DFT (r2SCAN) run on tetragonal IrNiSb2Sr(1 0 0) slab (space group P4/nmm), film thickness 6.8 Å finished: surface formation energy = 0.86 J m-2
PET-OMat-S (machine-learned potential) run on hexagonal CrGeZr (space group P-62m) finished: E_f = -0.46 eV atom⁻¹
DFT (r2SCAN) run on Ga2AlAs2Sb (space group Pm), neutral As vacancy (site 2 of 4), 24-atom cell, from the pure elements finished: formation enthalpy = 3.91 eV
r2SCAN+rVV10 run on tetragonal Te2Ti3 (space group I4/mmm), neutral tellurium-on-titanium antisite defect (TeTi) (9-fold site), in the titanium-rich limit, using a cell of 45 atoms finished: formation enthalpy = 2.09 eV
r2SCAN+D3(BJ)-ATM run on monoclinic In3Pd2Sr2(0 0 1) slab (space group C2/m), film thickness 13.9 Å finished: N(E) within ~0.2 eV of EF = 0.559 states/eV per atom
SCAN run on coldwellite (Ag2Pd3S), neutral silver-on-palladium antisite defect (AgPd), supercell size: 24 atoms, reference: pure elements (remark: doubtful: it includes the strain energy of another functional's geometry) finished: formation enthalpy = 0.81 eV
TM run on trigonal NiPd7Pt4 (space group P-3m1) finished: N(E) within ~0.4 eV of EF = 1.506 states/eV per atom, spin polarization near EF = -5.38 %, maximum atom-resolved spin moment = 0.948 μB
DFT (LDA) run on tetragonal Cu2Sn (space group P4/nmm), bismuth on the tin site (BiSn), on 1 of 8 sublattice sites finished: N(E) within ~0.4 eV of EF = 0.315 states/eV per atom
DFT (r2SCAN) run on Pd2AuCu9 (space group P4/mmm), Pt substituting for Cu (site 2 of 4), 1 in 36 finished: N(E) within ~0.4 eV of EF = 0.308 states/eV per atom
DFT-PBEsol run on CaRuGa2 (space group Pnma), (100) surface, 11.0 Å film finished: work function = 4.10 eV
r2SCAN+D3(BJ) run on monoclinic BiIn2Sb3Te9 (space group Cm), two-dimensional structure, layer number N = 1 finished: E_vac − E_CBM = 4.77 eV
PET-OMat-S (machine-learned potential) run on TaWMo2S8 (space group Pm), neutral Mo-on-S antisite (site 5 of 8), 24-atom cell, from the pure elements (remark: doubtful: it includes the strain energy of another functional's geometry) finished: formation enthalpy = 4.25 eV
DFT (r2SCAN) run on CoFeMn2, (11-20)-oriented slab, approximately 7 Å thick, with Ti on the outermost Mn sites (remark: doubtful) finished: calculated band gap Eg = 0.00 eV
r2SCAN+SOC run on Nb6VPt (space group I4/mmm), neutral Nb-on-Pt antisite, 32-atom cell, from the pure elements (remark: doubtful: it includes the strain energy of another functional's geometry) finished: formation enthalpy = 1.25 eV
hybrid DFT (HSE06) run on monoclinic Cd6SSe4Te (space group Cm), neutral hydrogen in an interstitial position (H_i), supercell size: 36 atoms finished: calculated largest energy gap near the Fermi level = 1.137 eV, calculated energy gap between occupied and unoccupied states = 0.000 eV
hybrid DFT (HSE06) run on Ba3SiO5 (space group P-43m), neutral He interstitial, 36-atom cell (remark: doubtful: the cells may differ in a second way, such as a distortion that only some of them made, so their differences needn't come from the stated change) finished: calculated largest energy gap near the Fermi level = 4.722 eV, calculated energy gap between occupied and unoccupied states = 4.722 eV